{"compound": "Fe₂Nb₂O₇", "space_group": "C2/m, No. 12", "method": "r²SCAN+U", "magnetic moment [μB/atom]": 0.0}
{"compound": "MnRh6Sn", "space_group": "P4/mmm", "method": "DFT-r2SCAN", "magnetic moment [μB/atom]": 0.0}
{"compound": "AlScY", "space_group": "Cmcm, No. 63", "method": "DFT-r2SCAN", "magnetic moment [μB/atom]": 0.0}
{"compound": "Hf8FeCo2", "space_group": "C2/m", "method": "DFT-r2SCAN", "magnetic moment [μB/atom]": 0.0}
{"compound": "FeO₄P", "space_group": "I-4, No. 82", "method": "r²SCAN+U", "magnetic moment [μB/atom]": 0.0}
{"compound": "BrNOPu₂", "space_group": "C2/m, No. 12", "method": "DFT-r2SCAN", "magnetic moment [μB/atom]": 0.0}
{"compound": "AuCaLa", "space_group": "P-62m, No. 189", "method": "DFT-r2SCAN", "magnetic moment [μB/atom]": 0.1}
{"compound": "NiPd5Ga2", "space_group": "Pbam", "method": "DFT-r2SCAN", "magnetic moment [μB/atom]": 0.2}